DFT results

At the PBE level, double perovskite La2NiTiO6 shows a computed least direct gap of 1.64 eV.
According to r2SCAN, cubic perovskite AgZnF3 has a formation energy of -2.00 eV per atom.
According to r²SCAN+U, Zn2Mn3O5 [Cm] has a magnetic moment of 0.00 μB per atom.
According to r2SCAN, LiLuPtAl [F-43m] has a formation energy of -0.88 eV per atom.